{"compound": "bromine-terminated silicon (111) with one Si-Br bond per top-layer atom", "system": "etch step (*Si)3SiBr + HF(g) → (*Si)2SiBrF + *SiH (HF breaking the Si-Si back bond), lateral cell size: 1.15 nm²", "method": "r²SCAN+rVV10", "remark": "its k-points omit Γ, so the gap may be too wide", "vacuum-aligned HOMO level of the starting slab [eV]": -5.68, "lowest unoccupied level of the slab relative to the vacuum level before reaction [eV]": -4.40}
{"compound": "zircon (ZrSiO4)", "system": "phosphorus replacing silicon adjacent to hydrogen in an interstitial position, charge -1, spin 1/2, about C1 symmetry, nucleus: Zr with 8 O at 2.20 to 2.36 Å, with the most spin", "method": "DD-PBE0 on HSE06 geometries", "remark": "not checked against measurements; this charge is never the stable one", "⁹¹Zr nuclear quadrupole coupling constant (NQCC) [MHz]": -48.4}
{"compound": "zinc blende ZnS with Mg on 4.17% of the cation sites", "system": "stress-free, one quasi-random Zn46Mg2S48 cell", "method": "r²SCAN+rVV10", "effective coordination number (ECN) of Zn": 4.0, "mean bond length at Zn sites [Å]": 2.326, "effective coordination number (ECN) of Mg": 4.0, "mean bond length at Mg sites [Å]": 2.412, "effective coordination number (ECN) of S": 4.0, "mean bond length at S sites [Å]": 2.329}
{"compound": "exchange reaction AlF3(g) + BBr3(g) → AlBrF2(g) + BBr2F(g)", "method": "transition-state theory with Eckart tunneling on ωB97M-V//ωB97X-D3(BJ)", "remark": "not checked against measurements; in ωB97M-V at 300 °C it's limited by collisions, so only an upper bound; overstated, as the saddle lies below the reactants", "log₁₀[k∞(100 °C)/(cm³ molec⁻¹ s⁻¹)]": -9.6, "log₁₀[k∞(200 °C)/(cm³ molec⁻¹ s⁻¹)]": -9.5, "log₁₀[k∞(300 °C)/(cm³ molec⁻¹ s⁻¹)]": -9.5, "log₁₀[k∞(400 °C)/(cm³ molec⁻¹ s⁻¹)]": -9.5}
{"compound": "CuAu-I ordered InGaAs2", "space_group": "P-4m2, #115", "system": "scandium replacing gallium, In and Ga in alternate (001) planes (the real alloy is mostly random), charge 0, atom: Ga with 4 As at 2.45 to 2.48 Å, 4.2 Å from the defect", "method": "PBEsol ΔSCF on r²SCAN geometries", "remark": "such values missed their lab check, which had only other elements; one k-point can split like atoms by about 0.3 eV", "change in gallium 2p binding energy from its perfect-crystal value [eV]": -0.02}
{"compound": "O-vacancy defect near the Hf0.5Zr0.5O2(100) (orthorhombic)/Al2O3 (amorphous) interface", "system": "0.1 Å into the orthorhombic Hf0.5Zr0.5O2 from interface 2, at a site bonded to 1 Al + 1 Hf + 1 Zr, Fermi level at the VBM of orthorhombic Hf0.5Zr0.5O2, against O2 molecules", "method": "HISS", "remark": "one site in one model; not checked against measurements", "defect formation energy E_f for q = +2 [eV]": -3.22, "defect formation energy E_f for q = +1 [eV]": 2.10, "defect formation energy E_f for q = 0 [eV]": 6.84}
{"compound": "dissociation of adsorbed Al(iPr-amd)Cl2 into adsorbed AlCl2 and adsorbed iPr-amd on Al-terminated NiAl(100)", "system": "iPr-amd: N,N'-diisopropylacetamidinate", "method": "RPBE//rev-vdW-DF2", "remark": "the barrier may be far too high, as the path may not begin at the reactant's lowest pose", "Ea from the adsorbed reactant [eV]": 0.15, "transition-state level on the energy profile, with the gas-phase reactant as zero [eV]": 0.04}
{"compound": "CuBr (bulk)", "space_group": "F-43m", "system": "etch reaction CuBr(s) + 2 CO(g) → CuBr(CO)2(g)", "method": "ωB97M-V//r²SCAN+rVV10", "remark": "only r2SCAN+rVV10 has a lab check's verdict", "overall ΔE per removed atom [eV]": 0.57}
{"compound": "O dangling bond (backed by one Si) near the interface of SiO2 on Si0.5Ge0.5(001) strained to Si", "system": "5.3 Å into the amorphous SiO2 from interface 1, total charge 0, reaction: O-H + H′2 → O-H′ + HH′", "method": "r²SCAN+rVV10", "remark": "one path at one site in one model; the reactants have a lower arrangement; the same calculation in HSE06 missed its lab check", "energy of the initial state with respect to a lone neutral passivated site and a free H2 molecule [eV]": 0.04}
{"compound": "Ru(0001) with one hcp-bound O atom per four top-layer Ru atoms (2×2 periodicity)", "system": "F atom (bonded to S, and to Ru of the surface; one of 2 alike) of intact adsorbed SF4, adsorbed at a surface density of 0.99 × 10¹⁴ per cm²", "method": "r²SCAN on r²SCAN+rVV10 geometries", "remark": "at best metastable, as a reacted form is lower; a bond of the surface opens", "initial-state Bader charge of F (no core hole) [e]": -0.60, "Bader charge on core-ionised F, counting the hole's positive charge [e]": -0.01, "Bader electrons gained by the adsorbate upon core-hole creation (overestimates the charge transfer)": 0.59, "initial-state F 1s CLS range over like atoms (max − min) [eV]": 0.29}
{"compound": "clean GaAs(111)B-(2×2) surface", "system": "neutral S atom on As's site, 1.66 nm² simulation cell", "method": "rev-vdW-DF2//r²SCAN+rVV10", "remark": "r2SCAN+rVV10 missed its lab check; includes a rearrangement of the surface", "5th-layer-to-adatom segregation energy (negative if favourable) [eV]": 0.37, "ΔE(5 → 1, adatom-bearing site) for segregation between atomic layers (negative if favourable) [eV]": -0.23}
{"compound": "Si–O bond-breaking reaction of HF with the gallium silicate cluster Si(OH)3-OGa(OH)2(H2O) in water", "system": "associative attack at 1 molar etchant, with 3 more water molecules included explicitly", "method": "ωB97M-V/SMD//B3LYP-D4", "remark": "this method missed its lab check; includes the metal's uptake of water; the metal may hold too few waters; forms with a further bridge, which can be much lower, were left out", "ΔGRC relative to isolated reactants (T = 25 °C) [kJ/mol]": -13.0}